Simulation summary

LAK on r2SCAN geometries predicts that an O atom (bonded to 1 In and 2 Ga; to 2 In and 2 Ga without the defect; 2.60 Å from the defect) at interstitial H (charge +1; as a hydroxyl; nearest metals Zn at 2.4 Å, Zn at 2.5 Å, Zn at 2.6 Å, Ga at 2.6 Å and In at 2.6 Å) in amorphous InGaZnO4 generated with a cooling rate of 270 K/ps (remark: such values missed their lab check; a learned potential made the glass) has a ¹⁷O quadrupole coupling C_Q (eQV_zz/h) of 4.37 MHz.